SnGeSe2 in Pm, +1.5% uniaxial strain along [010]
functional: r²SCAN+rVV10
longest Se bond length in the first coordination shell: 2.780 Å
average Poisson strain: -0.626 %

Co8Ru in I4/mmm
functional: r²SCAN
c44: 150.8 GPa
max. atomic spin moment m_s: 1.998 μ_B
Poisson's ratio ν_H in the Hill approximation: 0.307
longitudinal wave speed c_L in a polycrystal: 6.067 km/s
transverse acoustic velocity v_T in polycrystalline form: 3.203 km/s
θ_D from the mean sound velocity: 474.9 K

FK3O4W in P-43m
functional: GGA-PBEsol
remark: doubtful
directional harmonic mean hole mass ⟨1/m_h*⟩⁻¹: 5.753 m₀

Ba2InLi6 in P-3m1
functional: HSE
formation energy from the elements: -0.1 eV atom⁻¹

Bi2O9PbTa2 in I4/mmm, constrained to the BaBi2Ta2O9 lattice
functional: r²SCAN
calculated minimum direct band gap: 3.074 eV

wurtzite lithium chloride
functional: HSE06@PBE
calculated band gap E_g: 7.3 eV
lab value: LiCl (phase not stated): band gap = 9.4 eV (minimum gap)

BaAgPO4 in P-421m
functional: GGA-PBEsol
strong-absorption onset (α = 10 μm⁻¹): 4.871 eV
spectral reflectance at 589 nm: 9.027 %
optical constant n at 589 nm: 1.859
589 nm extinction coefficient: 0.000
optical constant n at 193 nm: 1.996
193 nm extinction coefficient: 0.623

Br6FeK2Na in Fm-3m
functional: PET-OMat-S (machine-learned potential)
remark: not the ground state
formation energy from the elements: -1.3 eV atom⁻¹